{"formula": "V5Pd intermetallic", "sg": "Cmmm, orthorhombic", "xc": "r2SCAN", "phonon-limited resistivity at 300 K [μΩ cm]": 26.9}
{"formula": "HfPdIn intermetallic", "sg": "Cmcm, orthorhombic", "xc": "PBEsol", "phonon-limited resistivity at 300 K [μΩ cm]": 47.6}